Formula  Symmetry  Theory  Energy of mixing from HgS and CdS in the F-43m structure [meV/atom]
CdHg3S4  P-43m  DFT-LDA  2.770